Zr2PtSi2 (P4/mbm) | r2SCAN meta-GGA | near-Fermi-level density of states (DOS, window half-width ≈ 0.4 eV): 0.404 states/eV per atom
ScFeAl (Amm2), neutral Sc-on-Al antisite (next to 2 Al, 4 Fe and 6 Sc), 36 atoms per supercell | r2SCAN meta-GGA | average nearest-neighbor outward relaxation at the defect site: 0.057 angstrom | maximum atomic displacement in the host lattice: 0.088 angstrom